Simulation summary

We ran PBEsol on the Ir cluster of 2 atoms on β-Si3N4(10-10) carrying 4.5 NH2/nm² and 4.5 NH/nm² (unreacted with the surface) (remark: the same calculation in r2SCAN+rVV10 missed its lab check; may include a change of the surface itself; an atom lies within the surface; a lower flat form between the capping groups may have been missed; rests on an intact structure that is metastable against reacting with the surface) and found that its energy of the heaped or upright form less the flat-lying form is 0.13 eV. We ran RPBE on a 5-atom Mo cluster on W(110) (unreacted with the surface) (remark: the same calculation in r2SCAN+rVV10 missed its lab check) and found that its energy of the heaped or upright form less the flat-lying form is 1.76 eV. We ran RPBE on a cluster of 6 Pt atoms on the bare TiN(100) surface (unreacted with the surface) (remark: the same calculation in r2SCAN+rVV10 missed its lab check; a larger cell may hold a lower, longer shape) and found that its energy of the heaped or upright form less the flat-lying form is 0.39 eV. When graphene with an adsorbed Mo_3 cluster (unreacted with the surface) is calculated with rev-vdW-DF2 (remark: the same calculation in r2SCAN+rVV10 missed its lab check), the energy of the heaped or upright form less the flat-lying form is -0.32 eV. We ran rev-vdW-DF2 on a 4-atom Mo cluster on hydroxylated α-Al2O3(0001), with 15.3 bridging OH per nm² (unreacted with the surface) (remark: the same calculation in r2SCAN+rVV10 missed its lab check; the flat form isn't level) and found that its energy of the heaped or upright form less the flat-lying form is -0.23 eV. We ran HSE06+D3(BJ)//r2SCAN+rVV10 on In6 supported on H-capped Si(111), with a single H atom per top-layer Si atom (unreacted with the surface) (remark: the same calculation in r2SCAN+rVV10 missed its lab check; a larger cell may hold a lower, longer shape; the program warned about an electronic state; the flat form may be barely stable, or a saddle) and found that its energy of the heaped or upright form less the flat-lying form is -0.23 eV. We ran PBEsol on W_2/ML-WSe2 (ML = monolayer) (unreacted with the surface) (remark: the same calculation in r2SCAN+rVV10 missed its lab check; rests on an intact structure that is metastable against reacting with the surface) and found that its energy of the heaped or upright form less the flat-lying form is 0.08 eV. When Ir_6/ML-MoS2 (ML = monolayer) (unreacted with the surface) is calculated with rev-vdW-DF2 (remark: the same calculation in r2SCAN+rVV10 missed its lab check), the energy of the heaped or upright form less the flat-lying form is -0.60 eV. We ran RPBE on a 6-atom Ag cluster on Cu(111) (unreacted with the surface) (remark: the same calculation in r2SCAN+rVV10 missed its lab check; a larger cell may hold a lower, longer shape) and found that its energy of the heaped or upright form less the flat-lying form is 0.22 eV. When Ti_4 cluster on the clean Ta-terminated θ-TaN(0001) surface (unreacted with the surface) is calculated with r2SCAN+rVV10 (remark: this method missed its lab check; the program warned about an electronic state; the slab's magnetism may be an artefact), the energy of the heaped or upright form less the flat-lying form is 2.77 eV. When Mo_4 on monolayer h-BN (unreacted with the surface) is calculated with HSE06+D3(BJ)//r2SCAN+rVV10 (remark: the same calculation in r2SCAN+rVV10 missed its lab check; the flat form isn't level), the energy of the heaped or upright form less the flat-lying form is -0.57 eV. When Mo 3-atom cluster on α-cristobalite SiO2(101) with 4.9 F per square nanometre (unreacted with the surface) is calculated with PBEsol (remark: the same calculation in r2SCAN+rVV10 missed its lab check; rests on an intact structure that is metastable against reacting with the surface; the program warned about an electronic state; the flat form isn't level), the energy of the heaped or upright form less the flat-lying form is 0.99 eV. We ran HSE06+D3(BJ)//r2SCAN+rVV10 on a 6-atom Mn cluster on bare monoclinic HfO2(-111) (unreacted with the surface) (remark: the same calculation in r2SCAN+rVV10 missed its lab check; the flat form isn't level) and found that its energy of the heaped or upright form less the flat-lying form is 0.56 eV. When a cluster of 4 Au atoms on the bare GaN(10-10) surface (unreacted with the surface) is calculated with HSE06+D3(BJ)//r2SCAN+rVV10 (remark: the same calculation in r2SCAN+rVV10 missed its lab check; a larger cell may hold a lower, longer shape), the energy of the heaped or upright form less the flat-lying form is 0.01 eV. We ran PBEsol on Ag3/Al(111) (unreacted with the surface) (remark: the same calculation in r2SCAN+rVV10 missed its lab check) and found that its energy of the heaped or upright form less the flat-lying form is 0.95 eV. We ran PBEsol on a cluster of 4 Au atoms on the bare MgO(100) surface (unreacted with the surface) (remark: the same calculation in r2SCAN+rVV10 missed its lab check; the flat form isn't level) and found that its energy of the heaped or upright form less the flat-lying form is -0.62 eV. When Cu4/Mo(110) (unreacted with the surface) is calculated with RPBE (remark: the same calculation in r2SCAN+rVV10 missed its lab check), the energy of the heaped or upright form less the flat-lying form is 1.03 eV. When a 3-atom Pt cluster on monolayer WS2 (unreacted with the surface) is calculated with r2SCAN+rVV10 (remark: this method missed its lab check), the energy of the heaped or upright form less the flat-lying form is -0.67 eV. When a 4-atom W cluster on bare β-Mo2N(001) (unreacted with the surface) is calculated with r2SCAN+rVV10 (remark: this method missed its lab check; rests on an intact structure that is metastable against reacting with the surface; the slab's magnetism may be an artefact), the energy of the heaped or upright form less the flat-lying form is 1.59 eV. When the Co_6 cluster on a 1T-HfS2 monolayer (unreacted with the surface) is calculated with HSE06+D3(BJ)//r2SCAN+rVV10 (remark: the same calculation in r2SCAN+rVV10 missed its lab check; a larger cell may hold a lower, longer shape; rests on an intact structure that is metastable against reacting with the surface; the program warned about an electronic state; the flat form isn't level), the energy of the heaped or upright form less the flat-lying form is -0.73 eV. When a 6-atom W cluster on bare WC(0001), ending in W (unreacted with the surface) is calculated with RPBE (remark: the same calculation in r2SCAN+rVV10 missed its lab check; a larger cell may hold a lower, longer shape), the energy of the heaped or upright form less the flat-lying form is 0.95 eV. When a cluster of 3 Zn atoms on the bare AlN(10-10) surface (unreacted with the surface) is calculated with r2SCAN+rVV10 (remark: this method missed its lab check; the flat form isn't level), the energy of the heaped or upright form less the flat-lying form is 0.37 eV. When Au4/Ta(110) (unreacted with the surface) is calculated with PBEsol (remark: the same calculation in r2SCAN+rVV10 missed its lab check), the energy of the heaped or upright form less the flat-lying form is 1.53 eV. We ran PBEsol on Ag_3 on bare Ge(100)-p(2×2) with tilted (buckled) dimers (unreacted with the surface) (remark: the same calculation in r2SCAN+rVV10 missed its lab check; may include a change of the surface itself; an atom lies within the surface) and found that its energy of the heaped or upright form less the flat-lying form is 0.70 eV.